1. AuAs3Te4 (space group I4/mmm): r2SCAN+rVV10 distance between the nearest gold and tellurium atoms 2.89 angstrom, distance between the nearest arsenic and tellurium atoms 2.91 angstrom
2. V4CrAl (space group C2/m): r2SCAN closest V–V contact distance 2.53 angstrom, distance between the nearest vanadium and chromium atoms 2.55 angstrom, distance between the nearest chromium and aluminum atoms 2.62 angstrom